Calculated properties

- SiO2/Si(001) under 1.5% biaxial tension, Si atom (bonded to 1 O at 1.66 Å and 3 Si at 2.34 to 2.39 Å; 2.4 Å from the defect's centre; 3.5 Å into the Si from the interface) at a Si vacancy (charge +2; 2.1 Å into the Si from the interface) in a stack: r2SCAN ΔSCF on HSE06 geometries (remark: atoms' shifts narrowly missed their lab check; one small model of the interface; atoms move off their sites; the frozen core made Si's shifts 12% too large in test molecules) change in the same atom's Si 2p binding energy on introducing the defect 1.52 eV
- SiO2 on 4H-SiC(1-100), Si atom (bonded to 3 C at 1.99 to 2.00 Å; 0.0 Å from the defect's centre; at the interface) at a Si dangling bond (backed by three C) (charge -1; at the interface) in a stack: HSE06 ΔSCF (remark: atoms' shifts narrowly missed their lab check; one small model of the interface; the frozen core made Si's shifts 12% too large in test molecules) Si 2p XPS chemical shift from the mean binding energy in the defect-free 4H-SiC interior -2.20 eV
- HfO2/SiO2 gate stack on Si0.75Ge0.25(001) biaxially strained to Si, Si atom (bonded to 1 O at 1.65 Å, 1 Br at 2.25 Å, 1 Si at 2.31 Å and 1 Ge at 2.32 Å; bonded to the added Br; 0.8 Å into the Si0.75Ge0.25 from the Si0.75Ge0.25/SiO2 interface at the channel's upper face) at a Si dangling bond (backed by one Ge, one O and one Si) with added Br (charge 0; 0.2 Å into the Si0.75Ge0.25 from the Si0.75Ge0.25/SiO2 interface at the channel's upper face) in a stack: HSE06 ΔSCF (remark: atoms' shifts narrowly missed their lab check; one small model of the interface; the alloy is an ordered stand-in; the frozen core made Si's shifts 12% too large in test molecules) ΔBE(Si 2p) vs. the interior average of defect-free Si0.75Ge0.25 1.59 eV